Computed values

When rhombohedral Tl2PoTe3 [#166] (start: HSE06) is calculated with G₀W₀@HSE06 with spin-orbit coupling, the persistent inversion energy in the single-shot GW approximation is 0.00 eV.